{"compound": "gas-phase ligand-exchange reaction Ga(CH3)3 + SiH(CH3)3 → GaH(CH3)2 + Si(CH3)4", "method": "r2SCAN-D4//ωB97X-D3(BJ)", "remark": "not checked against measurements", "298 K activation enthalpy for the singlet channel measured from the separated-reactant asymptote [kJ mol⁻¹]": 101.7}